Computed values

At the GGA-PBEsol level, HfPtGe (Pnma) shows a bulk modulus B of 194 GPa. At the r2SCAN+rVV10 level, the (001) facet of Cu2HgSiTe3S (Cm) (remark: may be polar) shows a surface energy γ of 0.83 J/m2. At the r²SCAN level, Ba2IrO3 (Immm) shows an average volume per atom of 17.4 Å³/atom. At the r2SCAN+rVV10 level, ordered BeGe0.5Si0.5N2 (Pc) shows a volumetric mass density of 4.15 g/cm³, a ΔE vs. competing phases of 3 meV/atom and an atomisation energy per atom of 5.61 eV atom⁻¹.